First-principles data

LDA run on AbbA/AcB-stacked HfSSe over GaSe (Se, Hf and S planes from the bottom up), site letters run upward, cations lowercase and anions uppercase, layers constrained to equal in-plane lattice constants (remark: not checked against measurements) finished: sliding energy relative to the AbbA BaC registry = 52.05 meV per unit cell, perpendicular distance between facing atomic planes of neighbouring layers = 3.662 angstrom, electrostatic potential difference (vacuum above minus vacuum below) = -73.9 mV